First-principles data

a Pt3Bi4Te2(0001) slab (space group P31m) was studied in r²SCAN, where its ΔE_ads of undissociated H2O at the r²SCAN level equals -0.13 eV.

Within r²SCAN, a USn3(111) slab (space group Pm-3m) is found to have a ΔE_ads of undissociated H2O at the r²SCAN level of -0.79 eV.

a Rh5Sn3(201) slab (space group Pbam) was studied in r²SCAN, where its ΔE_ads of undissociated H2O at the r²SCAN level equals -0.52 eV.

a Ga3TeS3(100) slab (space group I-43m) was studied in r²SCAN, where its ΔE_ads of undissociated H2O at the r²SCAN level equals -0.73 eV.

The (130) surface of Nb4SiC2 (space group Cmcm) was studied in r²SCAN, where its ΔE_ads of undissociated H2O at the r²SCAN level equals -0.76 eV.

The (131) surface of Hf6C5 (space group C2/m) was studied in r²SCAN, where its ΔE_ads of undissociated H2O at the r²SCAN level equals -0.90 eV.

a Li2InBi(111) slab (space group Fm-3m) was studied in r²SCAN, where its ΔE_ads of undissociated H2O at the r²SCAN level equals -0.72 eV.

a MnZn2(116) slab (space group I41/amd) was studied in r²SCAN, where its ΔE_ads of undissociated H2O at the r²SCAN level equals -0.45 eV.

a Hf4ZrN4(001) slab (space group I4/m) was studied in r²SCAN, where its ΔE_ads of undissociated H2O at the r²SCAN level equals -0.82 eV.